DFT results

crystal	system	functional	remark	solution energy (relative to the free gas, negative if bound) [eV]
InGaZnO<sub>4</sub> (amorphous)	one Kr atom, lowest-energy interstitial site of one cell, centre 2.09 Å from the nearest pristine host atom, shortest contact with the host Kr···O 2.74 Å	r²SCAN on r²SCAN+rVV10 geometries	not checked against measurements; a learned potential made the glass; bonds of the glass change	2.59